Simulation summary

When MoF₂* → MoF* + F* on Mo(111) is calculated with r2SCAN+rVV10//rev-vdW-DF2 (remark: this method puts whole depositions too far uphill), the ΔE_rxn (species adsorbed separately) is 0.23 eV.
We ran optB88-vdW//r2SCAN+rVV10 on the reaction [C2H3O2]* + Ru(PhEt)(Et-chd) → [C2H3O2]Ru(PhEt)* + Et-chd (Ru(PhEt)(Et-chd) = (1-ethyl-1,4-cyclohexadiene)(ethylbenzene)ruthenium) at a full inhibitor layer of acetic acid (bound by AcOH + OH* → C2H3O2* + H2O; 3.4 per nm²), less one molecule per cell, on a-SiO₂ with an OH site density of 4.1 sites/nm² (cell footprint 1.45 nm²) (remark: not checked against measurements; one patch of a glass that a learned potential made; the slab has a lower form) and found that its reaction energy from the separated reactants to the separated products is 1.96 eV.